We ran HSE06 ΔSCF on r2SCAN geometries on a metal with a share of the trapped electrons at an O vacancy holding one H (charge -1; with two electrons trapped on metals) in a-InGaZnO (In:Ga:Zn = 5:1:6) (remark: not checked against measurements; a learned potential made the glass; most sites may ionize in a larger cell; most sites are probably less stable than at charge +1) and found that its Ga 2p binding energy shift scatter (1σ, 5 sites where the selected atom is Ga) is 0.31 eV and its Zn 2p binding energy shift scatter (1σ, 11 sites where the selected atom is Zn) is 0.23 eV.
We ran r2SCAN ΔSCF on a metal with a share of the trapped electrons at interstitial H (charge -1; with two electrons trapped on metals) in a-InGaZnO (In:Ga:Zn = 1:4:1) (remark: not checked against measurements; a learned potential made the glass; some sites may ionize in a larger cell; most sites include a lasting rearrangement of the glass; most sites are probably less stable than at charge +1) and found that its Ga 2p binding energy shift scatter (1σ, 17 sites where the selected atom is Ga) is 0.32 eV.
When the nearest metal to an H on metal at interstitial H (charge -1) in a-InGaZnO (In:Ga:Zn = 1:1:2) is calculated with HSE06 ΔSCF on r2SCAN geometries (remark: not checked against measurements; a learned potential made the glass; some sites include a lasting rearrangement of the glass; most sites probably have a lower form), the Ga 2p binding energy shift scatter (1σ, 9 sites where the selected atom is Ga) is 0.17 eV and the Zn 2p binding energy shift scatter (1σ, 22 sites where the selected atom is Zn) is 0.30 eV.